* NbMoB2 (Amm2): vdW-DF-cx calculated band gap E_g 0.00 eV